Calculated properties

1. Ti2PdSb3 [P-4m2, No. 115]: OFR2 formation energy -0.43 eV per atom
2. NaCuHgSnSe4 [I-4, No. 82]: r²SCAN formation energy -0.51 eV per atom
3. rock salt sodium bromide, uniaxial [110] strain of +2%: LDA electron effective mass 0.29 electron masses
4. CaY2Al9 [R-3m, No. 166]: r²SCAN resistivity from phonons at 300 K (in the basal plane) 32.17 μΩ cm, resistivity from phonons at 300 K (along c) 36.73 μΩ cm, electron-phonon coupling constant λ 0.357, electrons' mean free path at 300 K 6.957 nm
5. TaWN2 [Pmc21, No. 26]: PET-OMAD-S (machine-learned potential) volume 12.1 Å³ per atom
6. CaMgAl [Imma, No. 74]: SevenNet-0 (machine-learned potential) volume 24.4 Å³ per atom
7. CsKRbIrH6 [F-43m, No. 216]: HSE06 computed smallest direct gap 4.399 eV
8. BSF [R3m, No. 160]: rev-vdW-DF2 lowest optical phonon at the zone centre (negative if imaginary) 240.9 cm⁻¹, lattice thermal conductivity along the c axis at 300 K 2.418 W/(m K), mean lattice thermal conductivity at 300 K with a single isotope of each element 22.71 W/(m K)